{"formula": "Si(100)-(2×1) passivated with one H per dimer atom (two per dimer)", "case": "etch step (*Si)2(*SiH)SiH + HF(g) + H2O(g) → (*Si)(*SiH)SiHF + *SiH + H2O(g) (HF breaking the Si-Si back bond, with H2O as the proton's relay), 1.18 nm² supercell", "xc": "r2SCAN+rVV10", "d_Si-F (new bond, product) [Å]": 1.61, "d_Si-H (new bond, product) [Å]": 1.48}
{"formula": "amorphous SiO2 (4.1 OH/nm²)", "case": "etch step (*O)3Si(OH) + SF4(g) → (*O)3SiF + SF3(OH)(g) (SF4 replacing OH), site with one Si atom initially bonded to four O atoms (1.59, 1.61, 1.64, 1.65 Å), 1.45 nm² surface cell", "xc": "r2SCAN+rVV10", "remark": "one patch of a glass that a learned potential made; one site of one small amorphous model; the surface is metastable, as it has a lower form", "d_Si-F (new bond, product) [Å]": 1.56}
{"formula": "Si0.5Ge0.5(100) with each Si–Ge dimer capped by OH at Si and H at Ge, alternating sides along the row", "case": "etch step (*Ge)(*GeH)(*Si)Si(OH) + HF(g) → (*Ge)(*GeH)(*Si)SiF + H2O(g) (HF replacing OH), Si site with initial bond lengths Si–O 1.66 Å, Si–Si 2.36 Å, Si–Ge 2.40 and 2.47 Å, cleavage of the 1.66 Å bond, 1.22 nm² surface cell", "xc": "r2SCAN+rVV10", "remark": "one random arrangement of the alloy", "equilibrium length of the product's new Si-F bond [Å]": 1.62}
{"formula": "β-Si3N4(0001) surface with 6.0 NH2 groups and 6.0 NH groups per nm²", "case": "etch step (*N)2(*NH)SiF + HF(g) → (*N)2SiF2···*NH2 (HF adding across the Si-N back bond (to *NH); biaxially strained by +2%), cell area 1.56 nm²", "xc": "r2SCAN+rVV10", "equilibrium length of the product's new Si-F bond [Å]": 1.71, "equilibrium length of the product's new N-H bond [Å]": 1.03}